Calculated properties

We ran optB88-vdW//rev-vdW-DF2 on the reaction Co(tmeda)Cl* + AlH3Cl* → CoH(tmeda)Cl* + AlH2Cl* on Al/Co-terminated CoAl(110) (tmeda: tetramethylethylenediamine) (remark: this method puts whole depositions too far uphill; the program warned about an electronic state) and found that its energy of reaction with all species adsorbed separately is -0.73 eV.
We ran DFT-r2SCAN on an O atom (bonded to 2 In and 1 Zn; 3.64 Å from the defect) at interstitial H (charge +1; as a hydroxyl; nearest metals Zn at 2.3 Å, Zn at 2.4 Å, Zn at 2.8 Å, Zn at 2.8 Å and Zn at 2.8 Å) in amorphous In-Zn oxide (In:Zn = 1:5) (remark: such values missed their lab check; a learned potential made the glass) and found that its nuclear quadrupole coupling constant C_Q of ¹⁷O is 5.63 MHz and its η (EFG) is 0.29.
We ran DD-PBE0 on HSE06 geometries on a complex of magnesium replacing boron and hydrogen at an interstitial site (Mg_{B}–H_{i}) in cubic BN (charge +1, spin 1/2, about Cs symmetry, nucleus: N with 3 B at 1.50 to 1.52 Å and 1 Mg at 1.83 Å, 2.99 Å from the atom with the most spin, mean of 2 alike) (remark: probably depends on the cell's size) and found that its ¹⁴N Fermi contact hyperfine constant is 1.59 MHz, its dipolar hyperfine coupling T of ¹⁴N (A∥ = A_iso + 2T) is 3.10 MHz, its ¹⁴N nuclear quadrupole coupling constant is -2.86 MHz and its N↑ − N↓ in the atom's Voronoi cell is 0.050 electrons.
When polar Pca2₁ HfO2 containing Sc on 6.25% of cation sites together with compensating O-site vacancies on 1.56% of O sites (biaxially strained (-2%) (111) film, single Hf30Sc2O63 SQS, coherent polarization reversal by exchange of the polar and nonpolar spacer layers) is calculated with r2SCAN+rVV10 (remark: not checked against measurements), the ΔEsw (switching barrier) is 66.0 meV per formula unit, the energy of the polarization-reversed state with respect to the starting state, for a fixed dopant arrangement is 15.4 meV per formula unit, the spontaneous polarization Ps (half the switched charge along c) is 54.9 μC/cm² and the out-of-plane component of the spontaneous polarization (Ps) is 32.7 μC/cm².
We ran DFT-HSE06 on a complex of calcium replacing aluminum and zirconium replacing aluminum (Ca_{Al}–Zr_{Al}) in wurtzite AlN (P63mc, #186) (charge -1, spin 1/2, about Cs symmetry, nucleus: N with 4 Al at 1.92 to 1.95 Å and 1 Zr at 2.73 Å, 2.73 Å from the atom with the most spin) (remark: rough, as it's sensitive to the k-mesh) and found that its ¹⁴N principal hyperfine coupling constant (smallest in magnitude) is 2.20 MHz, its ¹⁴N A-tensor eigenvalue of intermediate magnitude is 2.33 MHz, its principal ¹⁴N hyperfine coupling constant of largest magnitude is 4.52 MHz and its core-polarization contribution to the ¹⁴N isotropic hyperfine coupling constant is -0.25 MHz.
When the band of the C-H stretch of CH3 bonded to N (the lower in wavenumber of 2 such; 3 modes per cell) at the reacting site after the step Hf(NMe2)4 → Hf(NMe2)3* + NMe2* on uncovered (111) face of iridium (1.0 nm² surface cell) is calculated with r2SCAN+rVV10 (remark: such values missed their lab check in r2SCAN+rVV10; the product may have lower forms), the minimum harmonic wavenumber among the band's modes is 2867 cm-1 and the upper end of the band's harmonic frequency range is 2889 cm-1.
When an ordered monolayer of the thiol C11H22S (R-SH → RS* + ½ H2, R = undec-10-enyl) on clean Co(0001) single-crystal surface (molecular coverage 3.81 nm⁻², 1 per periodic cell) is calculated with rev-vdW-DF2 (remark: this kind of calculation missed its lab check; such changes were mostly too negative), the work function shift relative to the uncoated surface is -1.64 eV.
When the etch step PF3(g) → F (on 1 In) + PF2 (on 1 P) (PF3 breaking its P-F bond) on bare InP(110) (1.47 nm² cell) is calculated with rev-vdW-DF2//r2SCAN+rVV10 (remark: not checked against measurements), the adsorption energy of the reactant in the initial state, negative when bound is -0.31 eV and the E(product) − E(separated reactants) is -0.16 eV.
We ran harmonic transition-state theory on optB88-vdW//rev-vdW-DF2 on the reaction H2* + Cl* → HCl* + H* on Hf/N-terminated HfN(100) (remark: the same calculation in rev-vdW-DF2 missed its lab check on barriers; freeing the products takes more than this barrier; the path's real top is probably higher; probably too high; only an estimate, as no saddle converged; a reactant or product has no intact minimum) and found that its log10 of the forward rate constant in s⁻¹ at 200 °C, per site at unit coverages is -7.0, its log10 of the forward rate constant in s⁻¹ at 300 °C, per site at unit coverages is -3.6 and its log10 of the forward rate constant in s⁻¹ at 400 °C, per site at unit coverages is -1.2.
We ran r2SCAN+rVV10 on hydrogen replacing selenium (H_{Se}) in MgZnSe2 (P-4m2, #115) (ordered phase of the alloy) and found that its Bader charge on H for defect charge state q = +1 is -0.82 e and its Bader charge on H for defect charge state q = -1 is -0.84 e.
We ran DFT-r2SCAN on an H atom (neighbours In at 1.88 Å (which has 5 O), In at 1.95 Å (4 O); nearest O at 2.84 and 2.85 Å) at an O vacancy holding one H (charge +1; as H on metal; the missing O was bonded to 2 In and 1 Ga; nearest metals In at 1.9 Å, In at 2.1 Å, Ga at 2.8 Å, Zn at 3.3 Å and Ga at 3.4 Å) in a-In–Ga–Zn–O with cation ratio In:Ga:Zn = 1:3:2 (remark: such values missed their lab check, which had only other elements; a learned potential made the glass) and found that its ²H QCC (C_Q) is 0.064 MHz and its η (EFG) is 0.15.
When vacancy-assisted molybdenum migration in OsAl (Pm-3m, #221) (substitutional on the Al site, paired with V_Al) is calculated with optB86b-vdW on r2SCAN geometries (remark: not checked against measurements; in the lowest pair an atom of Os has filled the Al vacancy and left its own site empty), the solute–vacancy binding enthalpy at 0 K (positive when the pair is bound) is 0.12 eV.
When SiBr2I2* dissociation to SiBr2I* + I* over Si-terminated TiSi(210) (lattice constants b < c < a) is calculated with harmonic transition-state theory on r2SCAN+rVV10//rev-vdW-DF2 (remark: the same calculation in rev-vdW-DF2 missed its lab check on barriers; it probably has a faster way to split; no saddle, as the path falls straight to the products; further bonds break past the saddle), the log₁₀(k_−1/s⁻¹), reverse step, per site with θ = 1 for each reacting adsorbate, T = 300 °C is 3.5 and the log10 of the reactive sticking probability at 300 °C is 0.0.
When the reaction ScCp2Cl* + Si* → ScCp2* + SiCl* on Sc/Si-terminated ScSi(010) (axes c < a < b) is calculated with rev-vdW-DF2 (remark: this method missed its lab check; no saddle, and the path may rise further), the energy of the highest point on the proposed path relative to the reactants adsorbed separately is 2.49 eV.
We ran DFT-r2SCAN on (111) cleavage through a layer of interstitial C in Al (Fm-3m, #225) (C in the uncleaved crystal, C areal density 3.63 nm⁻², i.e. 1 per 4 primitive 2D cells, uncharged cell, interlayer spacing 2.30 Å at the cut) (remark: estimated from the stress that remains) and found that its dilation normal to the plane of the sheet is 0.19 Å.
We ran r2SCAN ΔSCF on HSE06 geometries on a Hf atom (bonded to 5 O at 1.96 to 2.18 Å; 0.7 Å into the amorphous SiO2 from the SiO2/HfO2 interface nearest the channel's upper face) in a stack of HfO2/SiO2 on Si0.75Ge0.25(001) strained to Si (remark: atoms' shifts narrowly missed their lab check; one small model of the interface; the alloy is an ordered stand-in; a final state kept from drawing electrons into an empty level; the frozen core made Hf's shifts 21% too large in test molecules; includes this model's interface dipole) and found that its core-level shift (CLS) of Hf 4f from its mean binding energy at interior sites of the amorphous HfO2 is 0.66 eV.
We ran r2SCAN+rVV10 on aniline adsorbed on bare 4H-SiC(11-20) (molecular adsorption, coverage 0.93 nm⁻²) (remark: this method missed its lab check) and found that its binding energy to the surface (negative if bound) is -4.49 eV.
We ran ωB97M-V/SMD//B3LYP-D4 on the aqueous cleavage of the Si-Si bond of SiF3-Si(GeH3)3 (a cluster model of SiGe) by OH⁻ (3 further explicit waters, etchant at 1 mol/L, associative path) (remark: this method missed its lab check) and found that its ΔG(TS4) vs. separated reactants (H transfer, 25 °C) is -39.8 kJ/mol and its ΔG(separated reactants → product complex) at 25 °C is -168.9 kJ/mol.
When tetragonal ZrO2:Ge,Ti (P42/nmc, 6.25% Ge and 6.25% Ti relative to all cations) (zero pressure, one Zr28Ge2Ti2O64 SQS) is calculated with HSE06 on r2SCAN+rVV10 geometries (remark: not checked against measurements), the calculated band-gap energy (counting any defect levels) is 4.6 eV.
When the reaction TiCl4(g) + 11/2 SiH4(g) → TiSi2(s) + 1/2 SiCl2(g) + 3 SiH3Cl(g) + 13/2 H2(g) is calculated with ωB97M(2) with measured sublimation enthalpies and rev-vdW-DF2's formation energy of the solid (remark: the same calculation in ωB97M-V missed its lab check), the reaction enthalpy at 298 K is -0.20 eV.
When a free-standing [2-1-10] nanowire (d = 0.59 nm) of NbSi2 (P6222, #180) (longitudinal transport at 300 K, one 9-atom Nb3Si6 unit per period) is calculated with RPBE on rescaled r2SCAN geometries (remark: not checked against measurements; partly reconstructed from the ideal cut; functionals differ widely on its moments), the ballistic conductance at -0.2 eV relative to the Fermi level is 1.60 G₀, the ballistic conductance at -0.1 eV relative to the Fermi level is 2.00 G₀, the ballistic conductance at +0.1 eV relative to the Fermi level is 1.97 G₀ and the ballistic conductance at +0.2 eV relative to the Fermi level is 0.908 G₀.
We ran DD-PBE0 on HSE06 geometries on a complex of tungsten replacing hafnium and a hafnium monovacancy (W_{Hf}–V_{Hf}) in HfZrO4 (Pc, #7) (polar orthorhombic phase, Hf and Zr in alternate (001) planes, charge -1, spin 1/2, about C1 symmetry, nucleus: O with 1 Hf at 2.12 Å, 1 Zr at 2.15 Å and 1 O at 2.23 Å, with the most spin) (remark: this charge is never the stable one) and found that its isotropic ¹⁷O hyperfine constant A_iso is -41.9 MHz, its ¹⁷O anisotropic HFCC A_aniso (A∥ = A_iso + 2A_aniso) is -124 MHz, its ¹⁷O quadrupole coupling constant is -13.7 MHz and its N↑ − N↓ in the atom's Voronoi cell is 0.820 electrons.
When vacancy-assisted zinc migration in HfC (Fm-3m, #225) (substitutional on the C site, paired with V_C) is calculated with DFT-r2SCAN, the Bader atomic charge of zinc in the transition-state configuration is -0.65 e, the local magnetic moment on Zn in the transition state is 0.01 Bohr magnetons, the transition-state relaxation volume is 18.9 Å³, the nearest zinc-carbon distance at the transition state is 2.01 Å and the nearest zinc-hafnium distance at the transition state is 2.50 Å.
When perovskite BaTiO3 with 4 K at Ba sites and 4 Nb at Ti sites among 8 formula units (one special quasirandom structure, stress-free) is calculated with HSE06 on r2SCAN+rVV10 geometries (remark: not checked against measurements), the relative energy ΔE referenced to 0.5 perovskite BaTiO3 and 0.5 perovskite KNbO3 is 52.4 meV per formula unit.
We ran DFT-HSE06 on a complex of gallium replacing aluminum and lanthanum replacing aluminum (Ga_{Al}–La_{Al}) in α-Al2O3 (R-3c, #167) (charge +1, spin 1/2, about C1 symmetry, nucleus: O with 2 Al at 1.89 to 1.94 Å, 1 Ga at 1.94 Å, 1 O at 2.13 Å and 1 La at 2.22 Å, 2.13 Å from the atom with the most spin) and found that its isotropic ¹⁷O hyperfine constant A_iso is -68.9 MHz, its ¹⁷O anisotropic HFCC A_aniso (A∥ = A_iso + 2A_aniso) is -53.9 MHz, its ¹⁷O quadrupole coupling constant is -4.37 MHz, its quadrupole asymmetry parameter is 0.45, its N↑ − N↓ in the atom's Voronoi cell is 0.312 electrons and its s-projected spin magnetization within the atom's PAW sphere is 0.010 electrons.
We ran r2SCAN+rVV10 on the reaction C2H5* + H* → C2H6(g) (recombinative desorption) at two top atoms that face each other across a trough (Al-C2H5 and Sb-H) on AlSb (110) surface, otherwise clean (1.61 nm² supercell) (remark: not checked against measurements) and found that its ΔE_rxn (separated products) is -0.53 eV, its surface reaction energy excluding product desorption is -0.79 eV and its desorption energy of the gaseous product is 0.26 eV.
When the reaction (Cp)* + O* → cyclo[CCHCHCHCH]* + OH* on Cu(111) is calculated with optB88-vdW//rev-vdW-DF2 (remark: the same calculation in rev-vdW-DF2 missed its lab check), the activation energy Ea (reference: reactants adsorbed separately) is 1.18 eV.
We ran a mean-field microkinetic model on optB88-vdW//rev-vdW-DF2 (worse than guessing on published processes) on thermal AB-cycle ALD of Ti5Si3 (A = TiF4, B = SiH2I2) on Si/Ti-terminated Ti5Si3(0001) (doses: 10 Pa for 2 s then 100 Pa for 10 s, with 5 s purges) (remark: this model missed its lab check; some by-products' volatility is assumed; no growth of Ti5Si3; that may be false, as this functional puts deposition too far uphill) and found that its net GPC (Si, 200 °C) is 0.00 atoms/nm² and its net GPC (Ti, 200 °C) is 0.00 atoms/nm².
When SiH2Cl2 on the Si-terminated (111) surface of CoSi2 precovered with 5.4 Co/nm² (supercell area of 1.12 nm²) is calculated with r2SCAN+rVV10//rev-vdW-DF2 (remark: the same calculation in rev-vdW-DF2 missed its lab check on clean surfaces; may include the slab's own magnetism; an adsorbed state may be short-lived; it may split as it lands), the ΔE_ads (negative for stable adsorption) is -2.47 eV.
We ran LAK ΔSCF on r2SCAN geometries on a random atom in a-In–Ga–Zn–O with cation ratio In:Ga:Zn = 10:1:1 (non-defective) (remark: not checked against measurements; a learned potential made the glass) and found that its mean shift in O 1s core-electron binding energy (ΔCEBE) across 56 sites, measured from the oxygen average in the defect-free film is 0.03 eV, its O 1s chemical shift with respect to the average O 1s binding energy in the defect-free film, lowest of 56 sites is -0.85 eV, its O 1s core-level shift (CLS) from the mean O 1s BE of the defect-free film, maximum across 56 sites is 1.25 eV, its 1-standard-deviation spread of the O 1s XPS chemical shift over 56 sites is 0.38 eV, its ΔBE(O 1s) vs. the defect-free film's O mean, avg. of the 5 sites bonded to 2 In + 1 Ga is 0.25 eV and its ΔBE(O 1s) vs. the defect-free film's O mean, avg. of the 3 sites bonded to 2 In + 1 Zn is -0.28 eV.
When trisilylamine adsorbed on aminated monoclinic HfO2(001), with 3.8 bridging NH2 and 3.8 bridging OH per nm² (molecular adsorption, coverage 0.95 nm⁻²) is calculated with r2SCAN+rVV10 (remark: not checked against measurements; the surface is metastable, as it has a lower form), the binding energy to the surface (negative if bound) is -0.76 eV.
When the reaction Zr-O + H2 → Zr-H + H-O of one molecule with one Zr-O bond in amorphous phase of Zr₂Al₂O₇ (for one 2.16 Å bond chosen as representative, with 6 O around the Zr under attack and 1 Al plus 2 Zr around the leaving O, at 117° and 125° to the bond) is calculated with r2SCAN on r2SCAN+rVV10 geometries (remark: the same calculation in r2SCAN+rVV10 missed its lab check on reaction energies; a learned potential made the glass; other bonds change too; the search is unsure in glasses with a metal; the attacked bond doesn't fully break), the reaction energy relative to the gas-phase molecule and the pristine glass (negative = exothermic) is 1.72 eV.